sodium zinc phosphide NaZnP (space group F-43m) / PBEsol (remark: without LO-TO splitting) / highest zone-center phonon 296 cm-1
YGaN2 (space group P3m1) / PBEsol (remark: without LO-TO splitting) / highest zone-center phonon 630 cm-1
cadmium lead selenide CdPbSe2 (space group P-4m2) / PET-OMAD-S (machine-learned potential) (remark: without LO-TO splitting) / highest zone-center phonon 161 cm-1
B2PSb (space group P-4m2), at 8 GPa / GW (G₀W₀@PBEsol) / calculated band gap 1.02 eV
hexagonal close-packed Pb / WC (remark: doubtful: it includes the strain energy of another functional's geometry) / energy relative to the fcc structure 17.52 meV/atom
CN2TiV2 (space group P-6m2) / PBEsol / magnetic moment 0.17 μB/atom
nitratine (NNaO3) (space group R-3c) / LDA (remark: doubtful) / hole mass (harmonic mean over directions) 6.232 m_e
β-cristobalite O2Si (space group I-42d) / PBEsol / lowest optical phonon at the zone centre (negative if imaginary) 123.6 cm⁻¹ / mean lattice thermal conductivity at 300 K 10.15 W/(m K) / lattice thermal conductivity along the c axis at 300 K 9.418 W/(m K) [measured: O2Si (amorphous, vitreous silica): thermal conductivity = 1.38 W/(m K) (298 K); O2Si (quartz, P3121): thermal conductivity = 11 W/(m K) (single crystal, along c, 273 to 290 K)]